Simulation summary

PBEsol run on Ag1 C2 Cu1 (C2/m, monoclinic) finished: DOS within ~0.2 eV of E_F = 0.350 states/eV per atom, average electron speed at the Fermi level = 6.272 10⁵ m/s, VRH shear modulus G = 38.05 GPa, aggregate Young's modulus Y (VRH) = 105.8 GPa, directionally averaged bare plasma frequency = 6.004 eV, directionally averaged resistivity–mean free path product = 9.330 10⁻¹⁶ Ω m²